| Crystal | Symmetry | Method | Remark | DOS within ~0.2 eV of E_F [states/eV per atom] |
|---|---|---|---|---|
| CaRh2O6 | P-31m | r2SCAN+SOC | doubtful: the average over energy may be far from the value at the Fermi level itself, and can even change the other way | 0.465 |
| Y₂IrSi₂ | P4/mbm, #127 | LDA (VWN) | - | 0.503 |